DFT results

We ran r2SCAN on Ba₁₂MgZn₅ (Immm, No. 71) and found that its magnetic moment at the Mg site is 0.06 μ_B.
We ran r2SCAN on CrMn2Rh9 (P4/mmm) and found that its magnetic moment at the Cr site is 2.50 μ_B.
When LiPu₂Rb₃Se₆ (C2/m, No. 12) is calculated with r2SCAN+rVV10, the magnetic moment at the Pu site is 4.25 μ_B.
When GaNi₃Rh₃ (R-3, No. 148) is calculated with r2SCAN, the magnetic moment at the Ni site is 0.82 μ_B and the magnetic moment at the Rh site is 0.50 μ_B.
We ran r2SCAN+U on F₄MnTl (C2/c, No. 15) and found that its magnetic moment at the Mn site is 3.29 μ_B. In the lab, F4MnTl (phase not stated) shows an ordered moment of 3.13 μB (for Mn, 1.34 K, neutron powder diffraction).
When F₆FePu (P-1, No. 2) is calculated with r2SCAN+U, the magnetic moment at the Fe site is 4.06 μ_B and the magnetic moment at the Pu site is -4.35 μ_B.
When KNpS₃ (Pm-3m, No. 221) is calculated with r2SCAN+rVV10, the magnetic moment at the Np site is 2.31 μ_B and the magnetic moment at the S site is -0.15 μ_B.
When Cu₃FePt₄ (P4/mmm, No. 123) is calculated with r2SCAN, the magnetic moment at the Fe site is 3.49 μ_B and the magnetic moment at the Pt site is 0.19 μ_B.
When Cr₃CuNi₁₂ (P4/mmm, No. 123) is calculated with r2SCAN, the magnetic moment at the Cu site is -0.03 μ_B.
When P₂S₈Ti₃ (P-3m1, No. 164) is calculated with r2SCAN+rVV10, the magnetic moment at the Ti site is 0.55 μ_B.
When Cr3CAs (Cmcm) is calculated with r2SCAN, the magnetic moment at the C site is -0.14 μ_B and the magnetic moment at the As site is -0.05 μ_B.
When Ac₃Ga₂MnO₉ (C2/m, No. 12) is calculated with r2SCAN+U, the magnetic moment at the Mn site is 3.32 μ_B.
When FeNiRhZn (F-43m) is calculated with r2SCAN, the magnetic moment at the Fe site is 3.32 μ_B, the magnetic moment at the Ni site is 0.79 μ_B and the magnetic moment at the Rh site is 0.67 μ_B.
We ran r2SCAN on La₂Nb₂O₅Se₂ (I4/mmm, No. 139) and found that its magnetic moment at the Nb site is 0.30 μ_B.
We ran r2SCAN on Ta5Nb2Fe (Pbam) and found that its magnetic moment at the Nb site is -0.20 μ_B and its magnetic moment at the Fe site is 1.85 μ_B.
We ran r2SCAN+U+rVV10 on Cl₆PbSnV (P-31c, No. 163) and found that its magnetic moment at the V site is 2.50 μ_B.
When Br₆KMgPu (P-31c, No. 163) is calculated with r2SCAN+rVV10, the magnetic moment at the Pu site is 4.80 μ_B.
When Ni₄Pt₇Ti (P-1, No. 2) is calculated with r2SCAN, the magnetic moment at the Ti site is -0.19 μ_B.
When CrPt₂Rh (P4/mmm, No. 123) is calculated with r2SCAN, the magnetic moment at the Cr site is 2.90 μ_B, the magnetic moment at the Rh site is -0.34 μ_B and the magnetic moment at the Pt site is -0.13 μ_B.
When CeGeHMg (P4/nmm, No. 129) is calculated with r2SCAN, the magnetic moment at the Ce site is 0.93 μ_B and the magnetic moment at the Ge site is -0.03 μ_B.
We ran r2SCAN+U on N₂NiO₆ (Pa-3, No. 205) and found that its magnetic moment at the Ni site is 1.73 μ_B.
When Al₆CrFe₅ (Cmmm, No. 65) is calculated with r2SCAN, the magnetic moment at the Cr site is 2.47 μ_B.
When Bi₂MnNiO₆ (R3, No. 146) is calculated with r2SCAN+U, the magnetic moment at the Ni site is 1.65 μ_B and the magnetic moment at the Mn site is 2.75 μ_B.
When MoO₇Y₃ (C222₁, No. 20) is calculated with r2SCAN+U, the magnetic moment at the Mo site is 0.54 μ_B.